Simulation summary

DFT-r2SCAN run on CsMgPuF6 (#74) finished: DOS effective mass md* of the conduction band = 23 m_0, effective density of states at the conduction band edge at 300 K = 2.8e+21 cm⁻³, separation between the lowest conduction band and the next one of the same spin = 0.00 eV, spin splitting between the conduction band edges = 1.64 eV, hole DOS effective mass = 29 m_0, effective valence band density of states (300 K) = 4e+21 cm⁻³
r2SCAN+U run on Mn2FeMoO6 (P1) finished: DOS effective mass md* of the conduction band = 2.9 m_0, effective density of states at the conduction band edge at 300 K = 1.2e+20 cm⁻³, separation between the lowest conduction band and the next one of the same spin = 0.11 eV, spin splitting between the conduction band edges = 0.87 eV, hole effective mass mh* = 3.7 m_0, hole DOS effective mass = 3.4 m_0
DFT-r2SCAN run on BiAl2BO6 (#15) finished: DOS effective mass md* of the conduction band = 3.2 m_0, effective density of states at the conduction band edge at 300 K = 1.4e+20 cm⁻³, energy separation to the next conduction band = 0.79 eV, hole effective mass mh* = 2.4 m_0, hole DOS effective mass = 4.1 m_0, effective valence band density of states (300 K) = 2.1e+20 cm⁻³
r2SCAN+rVV10 run on CaLaAuSe3 (#63) finished: DOS effective mass md* of the conduction band = 0.31 m_0, effective density of states at the conduction band edge at 300 K = 4.3e+18 cm⁻³, energy separation to the next conduction band = 0.26 eV, hole effective mass mh* = 0.99 m_0, hole DOS effective mass = 1.1 m_0, effective valence band density of states (300 K) = 2.9e+19 cm⁻³
r2SCAN+rVV10 run on RbAuGeS3 (#12) finished: DOS effective mass md* of the conduction band = 0.72 m_0, effective density of states at the conduction band edge at 300 K = 1.5e+19 cm⁻³, energy separation to the next conduction band = 0.31 eV, hole effective mass mh* = 1.2 m_0, hole DOS effective mass = 1.4 m_0, effective valence band density of states (300 K) = 4.2e+19 cm⁻³
r2SCAN+rVV10 run on KGdBeSe3 (#63) finished: DOS effective mass md* of the conduction band = 0.82 m_0, effective density of states at the conduction band edge at 300 K = 1.9e+19 cm⁻³, separation between the lowest conduction band and the next one of the same spin = 0.11 eV, hole effective mass mh* = 0.77 m_0, hole DOS effective mass = 2.0 m_0, effective valence band density of states (300 K) = 6.9e+19 cm⁻³
r2SCAN+U run on cordylite-(Ce) NaBaCe2(CO3)4F finished: DOS effective mass md* of the conduction band = 15 m_0, effective density of states at the conduction band edge at 300 K = 1.4e+21 cm⁻³, separation between the lowest conduction band and the next one of the same spin = 0.00 eV, spin splitting between the conduction band edges = 0.89 eV, hole DOS effective mass = 25 m_0, effective valence band density of states (300 K) = 3.2e+21 cm⁻³
r2SCAN+rVV10 run on C14H20CoSi2 (#4) finished: DOS effective mass md* of the conduction band = 3.8 m_0, effective density of states at the conduction band edge at 300 K = 1.8e+20 cm⁻³, separation between the lowest conduction band and the next one of the same spin = 0.00 eV, spin splitting between the conduction band edges = 0.54 eV, hole DOS effective mass = 15 m_0, effective valence band density of states (300 K) = 1.5e+21 cm⁻³
r2SCAN+U run on Ca2V3O8 (#12) finished: DOS effective mass md* of the conduction band = 1.5 m_0, effective density of states at the conduction band edge at 300 K = 4.8e+19 cm⁻³, separation between the lowest conduction band and the next one of the same spin = 0.48 eV, spin splitting between the conduction band edges = 0.67 eV, hole effective mass mh* = 4.3 m_0, hole DOS effective mass = 5.0 m_0
r2SCAN+rVV10 run on KInNbCl6 (P-31c) finished: DOS effective mass md* of the conduction band = 3.4 m_0, effective density of states at the conduction band edge at 300 K = 1.6e+20 cm⁻³, separation between the lowest conduction band and the next one of the same spin = 0.00 eV, spin splitting between the conduction band edges = 0.56 eV, hole effective mass mh* = 2.9 m_0, hole DOS effective mass = 4.4 m_0
DFT-r2SCAN run on BaSi6N8 (#44) finished: DOS effective mass md* of the conduction band = 2.0 m_0, effective density of states at the conduction band edge at 300 K = 7e+19 cm⁻³, energy separation to the next conduction band = 0.88 eV, hole effective mass mh* = 1.8 m_0, hole DOS effective mass = 4.0 m_0, effective valence band density of states (300 K) = 2e+20 cm⁻³
r2SCAN+rVV10 run on HgGaSBr (#156) finished: DOS effective mass md* of the conduction band = 0.24 m_0, effective density of states at the conduction band edge at 300 K = 2.9e+18 cm⁻³, energy separation to the next conduction band = 2.48 eV, hole effective mass mh* = 0.62 m_0, hole DOS effective mass = 1.0 m_0, effective valence band density of states (300 K) = 2.5e+19 cm⁻³
DFT-r2SCAN run on NbN (#109) finished: DOS effective mass md* of the conduction band = 1.7 m_0, effective density of states at the conduction band edge at 300 K = 5.7e+19 cm⁻³, energy separation to the next conduction band = 0.79 eV, hole effective mass mh* = 0.92 m_0, hole DOS effective mass = 2.6 m_0, effective valence band density of states (300 K) = 1.1e+20 cm⁻³
DFT-r2SCAN run on Rb2Pu3AsO12 (#1) finished: DOS effective mass md* of the conduction band = 3.8 m_0, effective density of states at the conduction band edge at 300 K = 1.9e+20 cm⁻³, separation between the lowest conduction band and the next one of the same spin = 0.22 eV, spin splitting between the conduction band edges = 0.10 eV, hole effective mass mh* = 5.0 m_0, hole DOS effective mass = 2.9 m_0
r2SCAN+rVV10 run on PrTbNBr3 (C2/m) finished: DOS effective mass md* of the conduction band = 1.5 m_0, effective density of states at the conduction band edge at 300 K = 4.5e+19 cm⁻³, energy separation to the next conduction band = 1.38 eV, hole effective mass mh* = 2.4 m_0, hole DOS effective mass = 6.5 m_0, effective valence band density of states (300 K) = 4.2e+20 cm⁻³
DFT-r2SCAN run on RbMgAlF6 (Imma) finished: DOS effective mass md* of the conduction band = 0.54 m_0, effective density of states at the conduction band edge at 300 K = 9.9e+18 cm⁻³, energy separation to the next conduction band = 2.67 eV, hole effective mass mh* = 8.7 m_0, hole DOS effective mass = 13 m_0, effective valence band density of states (300 K) = 1.2e+21 cm⁻³